With r²SCAN+U, we obtain for Rb3FeO4 (space group Fmm2) a volume of 20 Å³/atom.

Calculations on SnB2O3F2 (space group P31m) with r²SCAN+rVV10 yield an energy of formation of -2.6 eV/atom.

Calculations on Ba3SbI3 (space group R3c) with HSE06 hybrid DFT yield a theoretical least direct gap of 1.85 eV.

Calculations on NbOBr2 (space group C2) with r²SCAN+rVV10 yield an exfoliation energy of 14.7 meV/Å².

Calculations on a (0001)-oriented surface of CaZrO3 (space group R-3) with r²SCAN+rVV10 yield a surface energy of 1.1 J/m2.

With r2SCAN meta-GGA, we obtain for ThHfN2 (space group R-3m) a density of 12.95 g/cm³, an energy above competing phases of 22 meV/atom, a cohesive energy of 7.27 eV/atom and a states at Fermi level of 0.26 per eV per atom.

With r²SCAN+rVV10, we obtain for the (01-18) surface of CdCl2-type CdBr2 (space group R-3m) a surface energy of 0.2 J/m2.

With r2SCAN meta-GGA, we obtain for a (103)-oriented surface of AcPt2Si2 (space group I4/mmm) a work function of 3.9 eV.

With r2SCAN meta-GGA, we obtain for BaSm2PdO5 (space group P4/mbm) a shear modulus of 65 GPa and a Young's modulus of 169 GPa.

With r²SCAN+rVV10, we obtain for a (021)-oriented surface of Sn2OIF (space group Cmme) a semilocal electron affinity of 3.97 eV and a semilocal ionisation energy of 5.63 eV.

With DFT (PBEsol), we obtain for BaLaCuO4 (space group I4mm) a net moment of 0.0 μB/atom.

Calculations on Y2UO6 (space group P-3m1) with r2SCAN meta-GGA yield a net moment of 0.0 μB/atom.

Calculations on a (100)-oriented surface of BaRu3C (space group Pm-3m) with r2SCAN meta-GGA yield a work function of 1.9 eV.

With DFT (PBE), we obtain for Th2Al (space group I4/mcm) a volume of 28 Å³/atom.

With r2SCAN meta-GGA, we obtain for SrMo2As2 (space group I4/mmm) a density of 6.76 g/cm³, an energy above competing phases of 91 meV/atom, a cohesive energy of 4.33 eV/atom and a states at Fermi level of 0.62 per eV per atom.

Calculations on Nd2O2(CO3) (space group Cmcm) with r²SCAN, with faces that a learned potential relaxed and DFT didn't yield a formation energy of a 5 nm particle, from slabs that a learned potential relaxed and DFT didn't of -2.882 eV per atom.

With r2SCAN meta-GGA, we obtain for ordered AgTe0.5S1.5 (space group Cc) a density of 5.14 g/cm³, an energy above competing phases of -15 meV/atom and a cohesive energy of 2.89 eV/atom.

Calculations on the point defect V_N^× in alpha-NaFeO2-type SrHfN2 (space group R-3m) with r2SCAN meta-GGA yield a change of the net moment by a vacancy of 0.00 μB.

With r2SCAN meta-GGA, we obtain for the point defect H_i in SrSmAl4 (space group F-43m) (remark: 4f moments left out) a binding energy of one added H atom of -0.03 eV, a volume that one added H atom takes up of 3.3 Å³ and a change of the cell's net moment with one H atom added of 0.00 μB.

Calculations on a (01-13)-oriented surface of Li2Lu2Cu2P3 (space group P-3m1) with r2SCAN meta-GGA yield a surface energy of 0.8 J/m2.

Calculations on BaPb4Cl10 (space group R-3m) with G₀W₀@r²SCAN (with r²SCAN's spin-orbit coupling added) yield a theoretical least direct gap by G0W0 with spin-orbit coupling of 4.71 eV and a theoretical excess of the least direct gap over the band gap by G0W0 with spin-orbit coupling of 0.05 eV.

With r2SCAN meta-GGA, we obtain for a (211)-oriented surface of Sc2NF3 (space group Pn-3m) a surface energy of 0.1 J/m2.

With r2SCAN meta-GGA, we obtain for Nb5Ge2B (space group I4/mcm) a net moment of 0.0 μB/atom.

With r²SCAN+U, scaled to measurement, we obtain for Cd2SbO2(PO4) (space group Cmc21) (ion: Mn2+) an energy of Mn²⁺'s emission from r2SCAN+U of 1.77 eV.

Calculations on ZnIn2Te2O10 (space group P42/mnm) with DD-r²SCANH with spin-orbit coupling yield an excess of the least direct gap over the band gap by DD-r2SCANH of 0.00 eV.

Calculations on a solid solution of 40 mol% AlSb in GaSb, Zn-doped at a level of 10^19.5 cm⁻³, grown under hydrogen (10^−3 bar, 700 °C, anion share 1) and thermally annealed at 350 °C with VASP (PBEsol with hybrid band edges) yield a log10 of the holes per cm³ of 19.50, an acceptor level of 0.0198 eV, a log10 of the solubility per cm³ of 20.33 and a supersaturation of -0.385 eV.

Calculations on a (110)-oriented surface of WOSe2 (space group P4/mbm) (a different cut) with r²SCAN+rVV10 yield a surface energy of 0.8 J/m2.

With r2SCAN meta-GGA, we obtain for NaOH (space group Cmc21) an energy of formation of -1.5 eV/atom. Experiment gives NaOH (rhombic, Cmcm) a formation enthalpy of -425 kJ/mol (298 K).

Calculations on ZnTe grown at 1000 °C (anion share 1) with Cu at a doping level of 10^18.3 cm⁻³ with VASP (PBEsol with hybrid band edges) yield a log10 of the holes per cm³ of 17.88, a log10 of the solubility per cm³ of 20.00 and a supersaturation of -0.713 eV.

Calculations on Lu2ScNi2 (space group R-3) with r2SCAN meta-GGA yield an energy of formation of -0.4 eV/atom.

Calculations on a (010)-oriented surface of TiOCl2 (space group Imm2) with r²SCAN+rVV10 yield an ionization energy of 7.9 eV.

Calculations on Tl2CuGaS3 (space group Cm) with HSE06+D3 yield a theoretical band gap of 1.5 eV.